DFT results

* Al3Ga4N4As3 (Imm2), on the lattice of Al3Ga4N4P3: r2SCAN density of states within about 0.4 eV of the Fermi energy 0.083 states/eV per atom
* Co3Pu (No. 166), ε_biax = +1% in the (0001) plane: r2SCAN density of states within about 0.4 eV of the Fermi energy 1.656 states/eV per atom, degree of spin polarisation around EF -6.26 %, largest on-site spin moment 4.395 μ_B
* Co2FeMn3Ni6 (No. 25), at the lattice parameters of Mn3FePt2Ni6: r2SCAN density of states within about 0.4 eV of the Fermi energy 0.577 states/eV per atom, degree of spin polarisation around EF -48.63 %, largest on-site spin moment 3.771 μ_B
* Ti3C2Si (P63/mmc), +0.75% shear strain between [11-20] and [0001]: PBEsol density of states within about 0.4 eV of the Fermi energy 0.303 states/eV per atom, strain energy per atom 0.326 meV atom⁻¹, shearing stress 1.211 GPa
* Ti15Al6Bi2As (Fmmm): PBEsol density of states within about 0.4 eV of the Fermi energy 0.908 states/eV per atom, Hill-averaged shear modulus GH 66.38 GPa, polycrystalline Young's modulus (Hill) 168.7 GPa, Voigt-Reuss-Hill Poisson ratio ν_VRH 0.270, vL (polycrystal) 6.048 km s⁻¹, aggregate shear-wave velocity VS 3.393 km s⁻¹
* Ta3TiMn8In4 (Pm-3m): PBEsol+SOC (remark: doubtful) density of states within about 0.4 eV of the Fermi energy 0.874 states/eV per atom, largest on-site spin moment 1.362 μ_B, maximum absolute local orbital moment 0.047 μ_B
* GePtW (No. 62): HSE06 (remark: doubtful: the cell's symmetry or starting geometry may have kept it from a lower structure) density of states within about 0.4 eV of the Fermi energy 0.401 states/eV per atom
* GeSb2Zr6 (No. 189), P-62m site ordering, fraction of unlike pairs = 42%: HSE06 density of states within about 0.4 eV of the Fermi energy 0.377 states/eV per atom
* SSe7TaW3 (No. 156): v2-sregTM density of states within about 0.4 eV of the Fermi energy 0.202 states/eV per atom
* Fe4MnNi4Pt3 (No. 47): r2SCAN density of states within about 0.4 eV of the Fermi energy 0.605 states/eV per atom, degree of spin polarisation around EF -50.20 %, Hill-averaged shear modulus GH 88.02 GPa, polycrystalline Young's modulus (Hill) 229.5 GPa, largest on-site spin moment 3.914 μ_B, Voigt-Reuss-Hill Poisson ratio ν_VRH 0.304
* AuPd2Tl (No. 131), P = 2 GPa: LDA density of states within about 0.4 eV of the Fermi energy 0.373 states/eV per atom
* Ag2CrFSe2 (No. 59), ISPIN = 1: WC density of states within about 0.4 eV of the Fermi energy 0.809 states/eV per atom